First-principles data

SrNiSnSi (Pm); HSE06 hybrid DFT; theoretical band gap: 0.00 eV
ScZr8 (P6/mmm); HSE06 hybrid DFT; theoretical band gap: 0.00 eV
Ti3Nb2Ru5 (P4/mmm), (101) surface, 12.0 Å film; HSE06 hybrid DFT; theoretical band gap: 0.00 eV
Ru2Co5, (0001) thin film, thickness ≈ 14 Å, indexed as {111} in the underlying cubic cell, Cu substituted for the outermost Ru; HSE06 hybrid DFT; theoretical band gap: 0.00 eV
IrRhCo2 (I-4m2, #119), (100)-oriented surface, 5.4 Å thick film; r2SCAN meta-GGA; theoretical band gap: 0.00 eV
Pb4SnSSe4 (I4/m), (100) surface, 14.3 Å film; HSE06 hybrid DFT; theoretical band gap: 0.83 eV
La2YNi (P4mm, #99); HSE06 hybrid DFT; theoretical band gap: 0.00 eV
BaSr8Ca4, (100) thin film, ca. 7 Å thick, in the ordered crystal's own setting, outermost Ca sites occupied by Eu; HSE06 hybrid DFT; theoretical band gap: 0.00 eV